| compound | symmetry | case | method | result |
|---|---|---|---|---|
| InB3P3As | Cm | at 2 GPa | r²SCAN | longest center-to-vertex distance in the B coordination polyhedron 2.260 Å; relative change in volume ΔV/V<sub>0</sub> -1.717 % |
| orthorhombic BAlN<sub>2</sub> | Pca2<sub>1</sub> | -1.5% biaxial strain in the (001) plane | r²SCAN | longest center-to-vertex distance in the B coordination polyhedron 1.636 Å; lattice strain perpendicular to the (001) planes 1.185 % |
| FeB-type MnB | Pnma | -0.75% biaxial strain in the (010) plane | r²SCAN | longest center-to-vertex distance in the B coordination polyhedron 1.801 Å; lattice strain perpendicular to the (010) planes 0.440 % |
| K4NaLiB2P4 | Cm | at 1 GPa | r²SCAN | longest center-to-vertex distance in the B coordination polyhedron 1.765 Å; relative change in volume ΔV/V<sub>0</sub> -3.896 % |
| orthorhombic NaB<sub>6</sub>C | Amm2 | +1% biaxial strain in the (001) plane | HSE06 | longest center-to-vertex distance in the B coordination polyhedron 1.909 Å; lattice strain perpendicular to the (001) planes -0.257 % |
| monoclinic In<sub>2</sub>Al<sub>2</sub>BP<sub>5</sub> | Cm | +2.4% biaxial strain in the (010) plane | HSE06 | longest center-to-vertex distance in the B coordination polyhedron 2.190 Å; lattice strain perpendicular to the (010) planes -1.360 % |
| orthorhombic Nb<sub>3</sub>B<sub>4</sub> | Immm | - | r²SCAN | longest center-to-vertex distance in the B coordination polyhedron 1.841 Å |
| orthorhombic UBC | Cmcm | - | r²SCAN | longest center-to-vertex distance in the B coordination polyhedron 1.575 Å |